First-principles data

SevenNet-0 (machine-learned potential) predicts that a neutral O interstitial in beta-Ge3N4 [P63/m] (28-atom cell, Ge-rich) has a ΔEf of 1.6 eV.
GGA-PBE predicts that a neutral Si vacancy (site 1 of 3) in open-framework Si (Si24) [Cmcm] (36-atom cell, from the pure elements) has a ΔEf of 3.5 eV.
WC predicts that neutral antisite Si on the S sublattice (SiS) in tetragonal silicon disulfide (Si-rich limit, 24-atom supercell) (remark: doubtful: it includes the strain energy of another functional's geometry) has a ΔEf of 2.4 eV.
vdW-DF-C09 predicts that a neutral vacant Ge site (VGe) (next to 4 Si) in tetragonal SnSi2Ge3 [I-4m2] (54-atom supercell, elemental reference states) (remark: doubtful: it includes the strain energy of another functional's geometry) has a ΔEf of 2.3 eV.
LAK gives a neutral vacant As site (VAs) (next to 1 Al and 3 Ga) in CuPt-ordered Ga0.5Al0.5As [R3m] (28-atom supercell, elemental reference states) (remark: doubtful: it includes the strain energy of another functional's geometry) a ΔEf of 4.0 eV.
MACE-MPA-0 (machine-learned potential) predicts that a neutral vacant N site (VN) in trigonal HfNbN2 [P3m1] (36-atom supercell, elemental reference states) has a ΔEf of 2.3 eV.
MACE-MPA-0 (machine-learned potential) gives a neutral vacant Ga site (VGa) (next to 1 As and 3 Sb) in monoclinic Ga3AsSb2 [Cm] (30-atom supercell, elemental reference states) a ΔEf of 1.4 eV.
LDA predicts that a neutral vacant Pb site (VPb) (6-fold site) in rhombohedral Ni3Pb2S2 [R-3m] (28-atom supercell, elemental reference states) (remark: doubtful: it includes the strain energy of another functional's geometry) has a ΔEf of 2.0 eV.
GGA-PBEsol predicts that neutral antisite Ge on the Si sublattice (GeSi) in zinc-blende Si0.5Ge0.5 (Si-rich limit, 32-atom supercell) has a ΔEf of -0.1 eV.
LDA gives neutral N in an interstitial position (N_i) in orthorhombic OsRu3B8 [Amm2] (36-atom supercell, elemental reference states) a ΔEf of 2.9 eV.
GGA-PBEsol predicts that a neutral vacant Se site (VSe) in a sheet of TaSn2S5Se (36-atom supercell, elemental reference states) (remark: doubtful) has a ΔEf of 0.9 eV.
optB88-vdW gives a neutral Zr vacancy in ZrTiN2 [R-3m] (32-atom cell, from the pure elements) (remark: doubtful: it includes the strain energy of another functional's geometry) a ΔEf of 2.7 eV.
GGA-PBEsol gives a neutral H vacancy (12-fold site) in Sr2H3I [P-3m1] (24-atom cell, from the pure elements) (remark: doubtful: it includes the strain energy of another functional's geometry) a ΔEf of 1.0 eV.
GGA-PBE gives neutral antisite Si on the Ta sublattice (SiTa) in hexagonal TaSiC2 [P63mc] (32-atom supercell, elemental reference states) (remark: doubtful: it includes the strain energy of another functional's geometry) a ΔEf of -0.1 eV.
PET-OMAD-S (machine-learned potential) gives a neutral vacant Nb site (VNb) in monoclinic NbReSi4 [C2/m] (36-atom supercell, elemental reference states) a ΔEf of 3.8 eV.
LDA gives a neutral vacant Si site (VSi) in C11b molybdenum disilicide (Mo-rich limit, 27-atom supercell) (remark: doubtful: it includes the strain energy of another functional's geometry) a ΔEf of 2.6 eV.
LDA gives a neutral vacant Al site (VAl) (site 1 of 4) in monoclinic ordered In0.2Al0.8P [Cm] (30-atom supercell, elemental reference states) (remark: doubtful: it includes the strain energy of another functional's geometry) a ΔEf of 5.2 eV.
LDA gives neutral O in an interstitial position (O_i) in β-indium monoselenide (in-plane strain: -4.5% biaxial, plane: (0001), cell size: 32 atoms, μ_In at the In-rich limit) (remark: doubtful: it includes the strain energy of another functional's geometry) a ΔEf of -0.4 eV.
vdW-DF-C09 gives neutral O in an interstitial position (O_i) in orthorhombic SnPtS4 [Imma] (24-atom supercell, elemental reference states) a ΔEf of -0.9 eV.
BLYP predicts that a neutral In-on-Al antisite in InGa2Al3P6 [P31m] (36-atom cell, from the pure elements) (remark: doubtful: it includes the strain energy of another functional's geometry) has a ΔEf of 1.6 eV.
GGA-PBEsol predicts that a neutral vacant Al site (VAl) (site 3 of 3) in triclinic Na7Al3O8 [P-1] (36-atom supercell, elemental reference states) has a ΔEf of 11.8 eV.
MACE-MPA-0 (machine-learned potential) gives a neutral vacant W site (VW) (next to 2 Mo, 2 Ta and 4 W) in monoclinic TaW5Mo2 [Pm] (32-atom supercell, elemental reference states) a ΔEf of 3.7 eV.
LDA predicts that neutral antisite Pb on the P sublattice (PbP) in tetragonal PbCdPF [P4/nmm] (32-atom supercell, elemental reference states) (remark: doubtful: it includes the strain energy of another functional's geometry) has a ΔEf of 0.9 eV.
PW91 gives a neutral vacant In site (VIn) (site 1 of 5) in trigonal In5AlN6 [P3m1] (36-atom supercell, elemental reference states) (remark: doubtful: it includes the strain energy of another functional's geometry) a ΔEf of 5.9 eV.